First-principles data

Compound & Symmetry & Method & RPA relative energy of the α-NaFeO$_{2}$-type phase [meV atom⁻¹] & Absolute RPA energy difference from the α-NaFeO$_{2}$-type structure [meV atom⁻¹] \\
\hline
Zn$_{2}$PBr & I$\bar{4}$2d & the RPA on a second structure type (on r2SCAN's orbitals) & 233 & 233 \\
chalcopyrite cadmium tin diarsenide & - & the RPA on a second structure type (on r2SCAN's orbitals) & 159 & 159 \\
silver gallium ditelluride & I$\bar{4}$2d & the RPA on a second structure type (on r2SCAN's orbitals) & 196 & 196 \\
chalcopyrite copper indium selenide & I$\bar{4}$2d & the RPA on a second structure type (on r2SCAN's orbitals) & 148 & 148 \\